PBE predicts that a (100) slab of magnesium zinc oxide (Mg2Zn3O5) (C2/m, monoclinic) (6.8 Å thick film) has an ionization potential of 5.20 eV.

PBE+D3 gives Na4BaS2I2 (P4/mmm, tetragonal) (remark: doubtful: it includes the strain energy of another functional's geometry) a formation energy of -1.43 eV/atom.